crystal	symmetry	case	theory	remark	result
C(ads) on Si-precovered, Si-terminated C54-TiSi2(111) (13.2 Si adatoms per nm²)	-	1.36 nm² cell	rev-vdW-DF2	this method missed its lab check on clean surfaces; the surface itself rearranges; the search may have missed a lower arrangement of the layer	change in adsorption energy relative to the clean surface (positive = weaker binding) -0.06 eV
amorphous indium-zinc oxide (1:5 In:Zn)	-	Zn atom (bonded to 4 O; 2.52 Å from the defect) at interstitial H (charge +1; as a hydroxyl; nearest metals Zn at 2.5 Å, Zn at 2.5 Å, Zn at 2.5 Å, Zn at 2.6 Å and Zn at 2.7 Å)	HSE06 on r2SCAN geometries	such values missed their lab check; a learned potential made the glass	C_Q (e²qQ/h) of ⁶⁷Zn 10.7 MHz
amorphous Al2O3 with 7.2×10¹⁴ OH/cm²	-	reaction [C2H5O]* + MoF6 → F* + [C2H5O]MoF5 at a full inhibitor layer of ethanol (bound by EtOH + OH* → C2H5O* + H2O; 5.4 per nm²), 1.11 nm² cell	r2SCAN+rVV10	not checked against measurements; one patch of a glass that a learned potential made; the slab has a lower form	reaction energy from the separated reactants to the adsorbed products -1.67 eV; ΔEr for non-interacting reactants going to non-interacting products -0.82 eV
cubic RuAl	No. 221	step running parallel to [010] on Al-terminated (100) terraces, unreconstructed, one layer high, from the vicinal (501) surface with terraces 14.9 Å wide, second lowest-energy edge termination in PBEsol at midway chemical potentials, whose least coordinated atom is Al with 8 neighbours, with 0.5 fewer Al atoms per period than the crystal and its terraces would have	RPBE on rescaled PBEsol geometries	the same calculation in r2SCAN+rVV10 missed its lab check	step-edge formation energy per repeat (Δμ at the centre of the window between the elemental limits) 944 meV; ledge energy per unit length at the centre of the chemical potential window set by the pure elements 312.4 meV/Å; step energy per repeat unit under Ru-rich conditions (Δμ_Ru = 0 relative to elemental Ru) 629 meV; step energy per repeat unit under Al-rich conditions (Δμ_Al = 0 relative to elemental Al) 1258 meV
InGaZnO4 in a low-density amorphous state at 4.75 g/cm³	-	O atom (bonded to 2 In and 1 Ga; 3.36 Å from the defect) at an O vacancy holding one H (charge -1; as H on metal; the missing O was bonded to 2 In and 1 Ga; nearest metals Ga at 1.7 Å, In at 2.6 Å, Ga at 3.2 Å, Zn at 3.3 Å and In at 3.5 Å)	LAK on r2SCAN geometries	such values missed their lab check; a learned potential made the glass; it may ionize in a larger cell; metals trap two of the electrons, and in HSE06 such forms are almost never as stable as charge +1; the sign means little, as η is near 1	¹⁷O QCC (C_Q) 3.90 MHz
elementary step CH3N* + * → CH2N* + H* on Ru(10-15)	-	-	harmonic transition-state theory on r2SCAN+rVV10//rev-vdW-DF2	the same calculation in rev-vdW-DF2 missed its lab check on barriers	log10 of the rate constant of the forward reaction in s⁻¹ at 200 °C 8.1; log10 of the rate constant of the forward reaction in s⁻¹ at 300 °C 8.9; log10 of the rate constant of the forward reaction in s⁻¹ at 400 °C 9.5; log10 of the reverse rate coefficient in s⁻¹ per surface site at 300 °C, for unit coverages of the reacting species 4.3
gas-phase dissociative electron attachment e⁻ + S(OH)(OEt) → S(OH)⁻ + OEt	-	-	ωB97M-V//ωB97X-D3(BJ)	not checked against measurements; a structure keeps a stray imaginary mode	thermochemical threshold at 0 K 1.15 eV
amorphous SiO2 with 4.1×10¹⁴ OH/cm²	-	reaction O-[C4H12NSi]* + Hf(OtBu)4 → O-Hf(OtBu)3* + [C4H12NSi]OtBu (Hf(OtBu)4 = tetrakis(tert-butoxo)hafnium) at a full inhibitor layer of bis(dimethylamino)dimethylsilane (bound by SiMe2(NMe2)2 + H* → SiC4H12N* + C2H7N; 2.1 per nm²), less one molecule per cell,, 1.45 nm² cell	optB88-vdW//r2SCAN+rVV10	not checked against measurements; crowded by its periodic images; from a constrained structure, not a true saddle; one patch of a glass that a learned potential made; the reference layer relaxed to a lower form; the slab has a lower form	activation barrier from the adsorbed state 1.96 eV